DFT results

DFT-HSE06 predicts that wurtzite-derived orthorhombic zinc tin nitride (Pna21, orthorhombic) has a calculated smallest direct gap of 1.33 eV.
r2SCAN+rVV10 gives the (210) surface of InGaAs2 (Pna21) a surface formation energy of 0.69 J m-2.
r2SCAN+D4 gives Ac1 C9 (P-3m1, trigonal) a density of 5.13 g cm⁻³, a ΔE vs. competing phases of 13 meV atom⁻¹ and a DOS(EF) of 0.20 per eV per atom.
DFT-HSE06 gives Er1 Na1 O4 Si1 (Pnma, orthorhombic) a density of 5.20 g cm⁻³ and a ΔE vs. competing phases of -34 meV atom⁻¹.